First-principles data

When a neutral missing niobium atom (site 2 of 3) in monoclinic Nb3WV2C6 (space group Pm) (24 atoms per supercell, pure elements as reference) is calculated with rVV10 (remark: doubtful: it includes the strain energy of another functional's geometry), the E_form is 3.04 eV.